[DFT-PBE] Ti2PtPdSi4 (Pm, No. 6), biaxially strained by -2.4% in the (100) plane: electronic DOS in a window of about ±0.2 eV centered on the Fermi energy = 0.466 states/eV per atom, strain energy per atom = 8.692 meV atom⁻¹, average of the two in-plane principal stresses (tension taken as positive) = -3.007 GPa
[DFT-PBEsol] fluorite iridium oxide: electronic DOS in a window of about ±0.2 eV centered on the Fermi energy = 0.458 states/eV per atom, average Fermi velocity = 4.670 10⁵ m/s
[DFT-PBE] zirconium digermanide (Cmcm, No. 63), +2.4% axial strain in the [100] direction: electronic DOS in a window of about ±0.2 eV centered on the Fermi energy = 0.265 states/eV per atom
[DFT-PBE] PtCu2Al (Cmmm, No. 65), constrained to the NiCu2Al lattice: electronic DOS in a window of about ±0.2 eV centered on the Fermi energy = 0.353 states/eV per atom, average Fermi velocity = 7.048 10⁵ m/s
[LAK] LaScMn2O6 (P-3m1, No. 164), constrained to the LuScMn2O6 lattice: electronic DOS in a window of about ±0.2 eV centered on the Fermi energy = 0.043 states/eV per atom, DOS spin polarization near E_F = 100 %, largest atomic spin magnetic moment = 3.705 Bohr magnetons
[DFT-PBE] BiFe2SbO6 (Cm, No. 8), biaxially strained by +1% in the (100) plane (remark: doubtful): electronic DOS in a window of about ±0.2 eV centered on the Fermi energy = 0.097 states/eV per atom, DOS spin polarization near E_F = -10.60 %
[LAK] VWO5 (I4mm, No. 107), constrained to the IrWO5 lattice: electronic DOS in a window of about ±0.2 eV centered on the Fermi energy = 0.351 states/eV per atom
[LAK] AuNiPdSb (P3m1) (remark: doubtful): electronic DOS in a window of about ±0.2 eV centered on the Fermi energy = 0.550 states/eV per atom, average Fermi velocity = 4.535 10⁵ m/s
[DFT-PBE] Ni4NbZrSi4 (Cmmm, No. 65): electronic DOS in a window of about ±0.2 eV centered on the Fermi energy = 0.612 states/eV per atom
[DFT-r2SCAN] LiPbAlP2 (Pmmm, No. 47), constrained to the LiPbAlAs2 lattice: electronic DOS in a window of about ±0.2 eV centered on the Fermi energy = 0.508 states/eV per atom
[DFT-PBEsol] La (Im-3m), at 4 GPa: electronic DOS in a window of about ±0.2 eV centered on the Fermi energy = 2.672 states/eV per atom, average Fermi velocity = 3.436 10⁵ m/s
[DFT-PBEsol] TiMo7 (C2/m), -1% uniaxial strain along [001]: electronic DOS in a window of about ±0.2 eV centered on the Fermi energy = 0.508 states/eV per atom
[TPSS] AlBAs2 (P-3m1, No. 164): electronic DOS in a window of about ±0.2 eV centered on the Fermi energy = 0.316 states/eV per atom
[PW91] Cs2MoZnF6 (Fm-3m, No. 225): electronic DOS in a window of about ±0.2 eV centered on the Fermi energy = 0.766 states/eV per atom, DOS spin polarization near E_F = 100 %, largest atomic spin magnetic moment = 1.669 Bohr magnetons
[DFT-PBE] MoReSe4, isolated sheet, +2.25% uniaxial strain along the shortest lattice vector, other dimensions fixed: electronic DOS in a window of about ±0.2 eV centered on the Fermi energy = 0.569 states/eV per atom, strain energy per atom = 3.750 meV atom⁻¹, 2D uniaxial stress σ (positive in tension) = 1.592 N/m
[rev-vdW-DF2] TiNb2MoN4 (P-3m1, No. 164), biaxially strained by -1% in the (0001) plane: electronic DOS in a window of about ±0.2 eV centered on the Fermi energy = 0.377 states/eV per atom